r²SCAN predicts that YCo3 in R-3m has a colour CIELAB (L*) of 81, a colour CIELAB (a*) of 0.00, a colour CIELAB (b*) of 0.00 and a colour CIELAB (C*) of 0.00.

r²SCAN predicts that NdZn11 in I41/amd has a states at the Fermi level per eV per atom of its element (Nd 5d) of 0.76 and a states at the Fermi level per eV per atom of its element (Zn 3d) of 0.006.

r²SCAN gives Sr2Ag7In in P-4m2, tetragonal a unscreened plasma energy of free electrons of 4.76 eV, a lowest plasmon of 7.70 eV, a plasmonic quality −ε1/ε2 at 633 nm of 1.8, a sunlight absorbed by an opaque piece of 23 %, a daylight through a 10 nm film of 41 % and a width of hyperbolic range of 0.00 eV.

r²SCAN predicts that ordered Na0.25Li0.75NbO3 in Im-3, cubic has a volume of 10.8 Å³/atom.